Computed values

noncrystalline SiO2 with a surface Si-CH3 concentration of 4.1 per nm², reaction Mo(CO)6 → MoC6O6(CH3)* (in which the surface's Si-C bond parts, with what it took from the surface in brackets), 1.45 nm² supercell, gas pressure 10 Pa / transition-state theory on HSE06-D3(BJ)//r2SCAN+rVV10 (remark: r2SCAN+rVV10 missed its lab check on sticking probabilities; may include the release of crowding strain; one patch of a glass that a learned potential made; the slab may have a lower form; with estimated vibrations) / log10 of the first-order rate constant for reaction of the adsorbed species, in s⁻¹, at 250 °C: -21.1
amorphous Si3N4 with 4.3×10¹⁴ cm⁻² NH2 and 4.3×10¹⁴ cm⁻² NH, reaction [C2F3O2]* + HfCl4 → Cl* + [C2F3O2]HfCl3 at a full inhibitor layer of CF3COOH (bound by CF3COOH + NH2* → C2O2F3* + NH3; 3.4 per nm²), less one molecule per cell,, 1.16 nm² supercell, gas pressure 10 Pa / transition-state theory on rev-vdW-DF2//r2SCAN+rVV10 (remark: not checked against measurements; its edge-sharing tetrahedra may be unusually reactive; one patch of a glass that a learned potential made; the slab has a lower form; with estimated vibrations) / log10 of the first-order rate constant for reaction of the adsorbed species, in s⁻¹, at 250 °C: -5.2
amorphous Al2O3 with 7.2 OH per nm², reaction O-H* + MoCl5 → O-MoCl4* + HCl at a full inhibitor layer of benzenethiol (bound by PhSH + OH* → C6H5S* + H2O; 2.7 per nm²), 1.11 nm² cell, gas at 10 Pa / transition-state theory on HSE06-D3(BJ)//r2SCAN+rVV10 (remark: not checked against measurements; from a constrained structure, not a true saddle; one patch of a glass that a learned potential made; the slab has a lower form; with estimated vibrations) / log10 of the first-order rate constant for reaction of the adsorbed species, in s⁻¹, at 400 °C: 2.7
clean tungsten (110) surface, reaction [C5H4N]* + Ru(tmm)(CO)3 → [C5H4N]Ru(tmm)(CO)2* + CO (Ru(tmm)(CO)3 = tricarbonyl(trimethylenemethane)ruthenium) at a full inhibitor layer of pyridine (bound by pyridine → C5H4N* + ½ H2; 4.7 per nm²), less one molecule per cell,, 1.48 nm² supercell, gas pressure 10 Pa / transition-state theory on optB88-vdW//r2SCAN+rVV10 (remark: not checked against measurements; a structure isn't fully relaxed; an upper limit; from a constrained structure, not a true saddle; the true top may be higher; with estimated vibrations) / log10 of the first-order rate constant for reaction of the adsorbed species, in s⁻¹, at 250 °C: -0.7
a-HfO2 (6.7 OH/nm²), reaction O-H* + Hf(MeCp)2Me2 → O-Hf(MeCp)Me2* + MeCpH (Hf(MeCp)2Me2 = dimethylbis(methylcyclopentadienyl)hafnium) at a full inhibitor layer of bis(dimethylamino)dimethylsilane (bound by SiMe2(NMe2)2 + H* → SiC4H12N* + C2H7N; 1.7 per nm²), 1.19 nm² supercell, gas pressure 10 Pa / transition-state theory on HSE06-D3(BJ)//r2SCAN+rVV10 (remark: not checked against measurements; a higher saddle may lie on the way; a surface atom is drawn up, over an unknown barrier; an unconfirmed saddle; crowded by its periodic images; one patch of a glass that a learned potential made; with estimated vibrations) / log10 of the first-order rate constant for reaction of the adsorbed species, in s⁻¹, at 250 °C: -20.2
clean ruthenium (0001) surface, reaction MoO2Cl2 → MoOCl2* + O* at a full inhibitor layer of acetylacetone (enol) (bound by Hacac → C5H7O2* + ½ H2; 2.5 per nm²), 1.57 nm² supercell, gas pressure 10 Pa / transition-state theory on optB88-vdW//r2SCAN+rVV10 (remark: not checked against measurements; the inhibitors move aside, over an unknown barrier; with estimated vibrations) / log10 of the first-order rate constant for reaction of the adsorbed species, in s⁻¹, at 400 °C: 9.4